Simulation summary

silicon adatom on free-standing single-layer 1T-PtSe₂ by HSE06 hybrid DFT (remark: the same atoms are lower as another defect; such values missed their lab check) → ε(+2/+1) − Ev -0.35 eV, Ec − ε(+2/+1) 2.33 eV, Fermi-level position of the +2/+1 charge-state transition, with the vacuum level as zero -6.48 eV, ε(+1/0) − Ev -0.06 eV, Ec − ε(+1/0) 2.04 eV, Fermi-level position of the +1/0 charge-state transition, with the vacuum level as zero -6.20 eV
amorphous multicomponent oxide with In, Ga and Zn cations in a mole ratio of 2:3:1, Ga atom (bonded to 5 O; to 6 O without the defect; 2.20 Å from the defect) at an O vacancy (charge 0; the missing O was bonded to 2 In and 2 Ga; nearest metals Ga at 1.6 Å, In at 2.0 Å, In at 2.2 Å, Ga at 2.2 Å and Zn at 3.5 Å) by r2SCAN meta-GGA (remark: not checked against measurements; a learned potential made the glass; with the core hole its sign may differ) → initial-state Ga 1s core-level shift (CLS) from the mean Ga binding energy in the defect-free film -0.06 eV, initial-state Ga 1s core-level binding energy shift relative to the same atom in the defect-free structure 0.28 eV
capacitor at V = 0 (film: wurtzite Zn₀.₆₇Mg₀.₃₃O (0001), both electrodes: ZrN (111) with Zr termination), 8 cation planes across the film, ordered cation sublattice with zigzag chains of the minority species, film's in-plane lattice imposed on NaCl-type ZrN, no domain walls by RPBE on r2SCAN+rVV10 geometries (remark: the same calculation in HSE06 missed its lab check; an interface reacted; carriers spilled into the film in r2SCAN+rVV10, so barriers and fields reflect a pinned band edge, not the interface) → electron injection barrier at the electrode from which the polarization points away -0.20 eV, Schottky barrier for electrons ΦBn (P toward the contact) -0.87 eV, p-type SBH (polarization away from the interface) 2.03 eV, hole SBH at the interface on the head side of the polarization vector 2.69 eV
beta-Ga₂O₃, complex formed by a lithium dopant on a gallium site and an iron dopant on a gallium site, charge -2, spin 5/2, on the Ga site with 6 O at a mean 2.00 Å and the Ga site with 6 O at a mean 2.00 Å, about C1 symmetry, nucleus: O with 2 Ga at 1.81 to 1.93 Å, 1 Fe at 2.01 Å and 1 Li at 2.28 Å, 2.01 Å from the atom with the most spin by PBEsol on HSE06 geometries → a_iso(¹⁷O) -13.5 MHz, A_dip(¹⁷O) (A∥ = A_iso + 2A_dip) -2.46 MHz, quadrupolar coupling constant χ of oxygen-17 4.15 MHz, net spin within the atom's Voronoi cell 0.132 electrons
amorphous multicomponent oxide with In, Ga and Zn cations in a mole ratio of 3:1:1, O atom (bonded to 3 In and 1 Ga at 1.89 to 2.35 Å), quenched, defect-free, sample ID 7 by r2SCAN with semicore states (remark: such values missed their lab check; a learned potential made the glass) → oxygen-17 quadrupolar coupling C_Q -1.96 MHz
HfC (Fm3̄m, No. 225), solute Ni atoms, chemical potentials bounded by the elemental phases or spontaneous vacancy formation, competing compounds not considered by RPBE on r2SCAN geometries (remark: not checked against measurements) → equilibrium Ea for interstitial diffusion from the ground-state site, Hf-rich 3.90 eV, equilibrium Ea for interstitial diffusion from the ground-state site, C-rich 2.78 eV
zinc blende BN, complex formed by a magnesium dopant on a boron site and a carbon dopant on a boron site, charge -1, spin 1/2, about C1 symmetry, nucleus: B with 4 N at 1.56 to 1.57 Å, 2.35 Å from the atom with the most spin by HSE06 hybrid DFT (remark: this charge is never the stable one) → e²qQ/h for ¹¹B -0.18 MHz, net spin within the atom's Voronoi cell 0.018 electrons, site-projected net spin of s character (PAW sphere) 0.003 electrons, atomic p spin population ρp (PAW sphere) 0.006 electrons
substitutional V on the Zr site in amorphous Zr₄₁Si₁₁N₄₈, average over sites by r2SCAN meta-GGA (remark: not checked against measurements; a learned potential made the glass; sites were chosen for an easy hop of the host's atom) → dopant–vacancy pair binding energy, adjacent Zr vacancy, positive if attractive -0.20 eV, activation barrier for a jump into an adjacent vacant Zr site 1.51 eV, activation energy of the vacancy hop relative to that of Zr itself (difference in barriers minus vacancy binding) -0.26 eV
(101)-oriented alpha-cristobalite SiO₂ with 4.9 Q3 Si-OH surface sites per nm², band of the bend of OH bonded to Si (mixed with the Si-O stretch of OH bonded to Si; motion of the slab's own bonds; the 2nd highest in wavenumber of 3 such; one mode per cell) at the reacting site before the step B-O-H* + HfCl4 → B-O-HfCl3* + HCl (earlier: BCl3 binds at O-H and loses Cl as HCl, then H2O replaces the grafted group's Cl with OH, releasing HCl (twice)), 1.6 nm² surface cell by DFT (PBEsol) (remark: not checked against measurements; rough, from few k-points) → absolute IR intensity A per cell (E ∥ surface, both directions summed) 50 km/mol
OSG (SiCOH) with one methyl group per three Si atoms (modeled as Si₃₀C₁₀O₅₅H₃₀), reaction Si-CH3 + CH3OH → Si-OCH3 + CH4 of one molecule with one Si-CH3 bond, one bond selected for low ETS, r = 1.84 Å, θ(Si–C–X) = 110°/111°/112°, nearest neighbors of attacked Si: 3 O and 1 C, of leaving C: 3 H and 1 Si by r2SCAN+rVV10 (remark: this method missed its lab check on reaction energies; the glass is a bond-switching model) → reaction free energy (25 °C, 1 bar of each gas, by-product in the gas phase) -1.27 eV, reaction free energy (400 °C, 1 bar of each gas, by-product in the gas phase) -1.14 eV, reaction free energy (900 °C, 1 bar of each gas, by-product in the gas phase) -0.97 eV
[Zn(NH₂OH)₃(H₂O)₃]2+ in water, octahedral, singlet, ligand bound by 1 O on N and 2 amine N, protonated at O on N ×2 and amine N; ligand, in any protonation state: hydroxylamine by ωB97M-V/SMD//B3LYP-D4 with 12 explicit outer waters (remark: a structure keeps a stray imaginary mode) → total intrinsic atomic orbital (IAO) charge on the outer waters 0.31 e
hydroxylated alpha-Al₂O₃ (0001) surface with 15.3 bridging OH groups per square nanometre, reaction O-H* + Mn(iPr-amd)2 → O-Mn(iPr-amd)* + HiPr-amd (first ligand exchange; iPr-amd = N,N'-diisopropylacetamidinato), 1.37 nm² supercell by transition-state theory on rev-vdW-DF2//r2SCAN+rVV10 (remark: r2SCAN+rVV10 missed its lab check on barriers; crowded by its periodic images; the products lie above the transition state) → lg(k/s⁻¹), adsorbed state → TS, at 100 °C 10.4, lg(k/s⁻¹), adsorbed state → TS, at 200 °C 10.9, lg(k/s⁻¹), adsorbed state → TS, at 300 °C 11.3, lg(k/s⁻¹), adsorbed state → TS, at 400 °C 11.5
In-Ga-O in the amorphous phase (In:Ga at. ratio 1:5), In atom (bonded to 6 O; 3.98 Å from the defect) at an O vacancy with two H 4.0 and 5.8 Å away (charge +2; as one H on metal and a hydroxyl; the missing O was bonded to 3 Ga; the metals nearest to the vacant site are Ga at 2.1 Å, Ga at 2.2 Å, Ga at 2.6 Å, Ga at 2.8 Å and Ga at 3.0 Å) by r2SCAN meta-GGA (remark: not checked against measurements; a learned potential made the glass; includes a lasting rearrangement of the glass; without the cell's charged background, about 0.2 eV higher per unit of positive charge; with the core hole its sign may differ) → initial-state In 1s core-level shift (CLS) from the mean In binding energy in the defect-free film -0.17 eV, initial-state In 1s core-level binding energy shift relative to the same atom in the defect-free structure 0.22 eV
low-density a-InGaZnO₄ (ρ = 5.53 g/cm³), O atom (of a hydroxyl; neighbours In at 2.09 Å (which has 5 O), In at 2.18 Å (5 O); H at 0.968 Å; 0.97 Å from the defect) at interstitial H (charge +1; as a hydroxyl; nearest metals In at 2.5 Å, In at 2.6 Å, Ga at 2.9 Å, In at 3.2 Å and In at 3.5 Å) by r2SCAN with half a core hole (remark: such values missed their lab check; a learned potential made the glass) → defect-induced shift of the same atom's O K-edge onset 2.93 eV, O K-edge XAS centroid shift vs. the same atom in the defect-free structure 1.73 eV
In-Ga-O in the amorphous phase (In:Ga at. ratio 1:2), In atom (bonded to 5 O; 2.19 Å from the defect) at an O vacancy holding one H (charge -1; as H on metal; the missing O was bonded to 3 In and 1 Ga; nearest metals Ga at 1.8 Å, In at 2.2 Å, In at 2.4 Å, In at 2.7 Å and Ga at 2.8 Å) by LAK on r2SCAN geometries (remark: such values missed their lab check, which had only other elements; a learned potential made the glass; metals trap two of the electrons, and in HSE06 such forms are almost never as stable as charge +1; includes a lasting rearrangement of the glass) → ¹¹⁵In C_Q 59 MHz
capacitor at V = 0 (film: wurtzite Al₀.₆₇Sc₀.₃₃N (0001), both electrodes: TiN (111) with Ti termination), 8 cation planes thick, ordered alloy with zigzag chains of the rarer cation, rock-salt TiN strained to fit the film, abrupt single-domain model, with Nb in place of the metal of the electrode's first plane at its top interface, at the top electrode by PBEsol with a finer k-mesh on r2SCAN+rVV10 geometries (remark: the same calculation in r2SCAN+rVV10 missed its lab check; the electrode is strained by up to 5.6%; includes any change in the interface's bonding) → Φn(P away from electrode) − Φn(P toward electrode) -0.85 eV
bare (111) surface of cubic bixbyite In₂O₃, surface In atom (bonded to 5 O, and to Cl of the adsorbate; 0.9 Å below the adsorbate-free surface's top heavy atom; one of 2 alike) beside reacted HCl (split into Cl (on In) and H (on O)), at a coverage of 0.56/nm² by PBEsol ΔSCF on r2SCAN+rVV10 geometries (remark: its lab check passed, but had no case like this; other products may be lower) → In 3d5/2 BE shift from the substrate signal 0.23 eV
first intermediate in the aqueous cleavage of the Si-N bond of Si(NHSiH3)2(NH2)-NHSiH3 (a cluster model of silicon nitride) by two HF, 3 further explicit waters, etchant at 1 mol/L, its parts already together, associative path; at this point: adduct by ωB97M-V/SMD//B3LYP-D4 → Si–N(leaving group) Wiberg bond index 0.70, IAO charge on the central Si atom 1.75 e, IAO charge q(N) of the leaving atom -1.16 e, Wiberg bond order of the new Si–F bond 0.43
monoclinic ZrO₂ (P2₁/c, No. 14), chlorine dopant on an oxygen site, 3-coordinate O site, mean O–Zr bond length 2.09 Å, spin-only moments 0 μB (charge +1) and 1 μB (charge 0) by HSE06 + one-dimensional multiphonon theory (remark: from an extrapolated curve; near or past the s-wave limit, so it only shows fast capture; such values missed their lab check badly, and real capture can be far faster) → direct MPE electron capture cross section at 300 K (initial charge +1) 3.9e-13 cm², direct MPE electron capture cross section at 150 K (initial charge +1) 7.3e-13 cm², direct MPE electron capture cross section at 450 K (initial charge +1) 2.8e-13 cm², nonradiative electron capture coefficient at 300 K, direct multiphonon emission, for a center initially in charge state +1 2.6e-06 cm³/s, Eσ for electron capture near 300 K, initial charge state q = +1 -0.02 eV
12.5% Ce-substituted polar orthorhombic ZrO₂ (Pca21) with layer-by-layer dopant filling of adjacent cation planes normal to a, Zr₂₈Ce₄O₆₄ supercell, zero stress by DFT (PBEsol) (remark: not checked against measurements) → tr(ε∞)/3 5.83
HfO₂:Y (12.5 cat%) in the monoclinic P21/c phase with compensating V_O on 3.12% of sites, film constrained in plane to the (001) net of the polar phase, biaxially strained by -2%, own lowest-energy orientation, alloy modeled by one Hf₂₈Y₄O₆₂ SQS by DFT-LDA (remark: not checked against measurements) → mean static dielectric constant at fixed strain 16.5, static εzz at fixed strain, z along the film normal, the long axis along z and the twofold axis normal to z 14.7, tr(ε∞)/3 4.88, smallest eigenvalue of the static εr tensor at zero strain change 14.5, intermediate principal static dielectric constant at constant strain 17.0, maximum principal static dielectric constant, strain-clamped 18.0
wurtzite ZnO doped with 8.33% Be on the cation sites, (0001) film, in-plane biaxial strain +3%, a single quasi-random Zn₄₄Be₄O₄₈ configuration by r2SCAN meta-GGA (remark: the same calculation in r2SCAN+rVV10 missed its lab check) → ordinary component of the high-frequency dielectric tensor, E ⊥ c 4.21, ε∞,∥ 4.19
amorphous Ga-Zn oxide (Ga:Zn = 5:1), O atom (neighbours Ga at 1.87 Å (which has 4 O), Ga at 1.95 Å (5 O), Ga at 2.02 Å (5 O)), defect-free, quenched sample 8, 1 eV broadening, energy scale calibrated to ZnO's measured peak by r2SCAN with half a core hole (remark: such values missed their lab check; a learned potential made the glass) → photon energy at which the O K-edge absorption cross section first reaches 0.25 Mb 532.68 eV, absorption-weighted mean photon energy ⟨E⟩ at the O K edge from 528 to 548 eV 539.23 eV, energy of the 1st of 3 peaks in the oxygen K-edge X-ray absorption spectrum 534.7 eV, energy position of oxygen K-edge XANES peak 2 of 3 541.4 eV, energy of the 3rd of 3 peaks in the O K-edge XAS spectrum 546.3 eV
Ag (Fm3̄m, No. 225), pure shear stress on the (111) plane in the [11̄0] direction by r2SCAN meta-GGA → shear-induced dilatation at 17.5% shear strain 0.6 %